Calculated properties

At the r2SCAN level, Ni2CaO5(100) surface (Pmmn) (8.9-Å-thick slab) shows a magnetization M of 0.25 Bohr magnetons per atom.
According to HSE06, WZrMn2O8(010) surface (Cmmm) (10.5-Å-thick slab) (remark: not the ground state) has a magnetization M of 0.67 Bohr magnetons per atom.
According to r²SCAN+rVV10, GaFeCsF6(11-20) surface (P312) (5.4-Å-thick slab) has a magnetization M of 0.44 Bohr magnetons per atom.
At the HISS level, Zn3CrZr4(110) surface (P4/mmm) (9.3-Å-thick slab) shows a magnetization M of 0.03 Bohr magnetons per atom.